Q: What does r2SCAN+rVV10 give for MoOCl4 (molybdenum(VI) tetrachloride oxide) (space group I4, #79)?
A: The calculated bandgap is 1.48 eV.

Q: What does DFT-PBEsol give for O3 Rb1 U1 (space group Pm-3m, #221)?
A: The calculated bandgap is 0.30 eV.

Task: estimate the DFT-PBEsol result for the (110) surface of Mo2RhNi (space group Pmmm) (11.0 Å film).
Answer: calculated bandgap 0.00 eV

Q: What does DFT-PBEsol give for the (11-20) facet of Al2 C1 N1 Ta4 (space group P-3m1, #164) (d_slab = 4.5 Å)?
A: The calculated bandgap is 0.00 eV.

Task: estimate the DFT-HSE06 result for the (11-20) facet of In2 S1 Sc2 (space group R-3m, #166) (d_slab = 8.7 Å).
Answer: calculated bandgap 0.00 eV

Q: What does N12-SX give for the (010) facet of La2 S1 Te2 (space group Cmc21, #36) (d_slab = 8.8 Å)?
A: The calculated bandgap is 2.10 eV.

Task: estimate the HISS result for the (10-10) facet of Al1 Au2 Hf1 (space group P63/mmc, #194) (d_slab = 7.6 Å).
Answer: calculated bandgap 0.00 eV

Task: estimate the r2SCAN+SOC result for the (10-10) facet of Al3 In2 Pd1 Y3 (space group P-62m, #189) (d_slab = 18.5 Å).
Answer: calculated bandgap 0.00 eV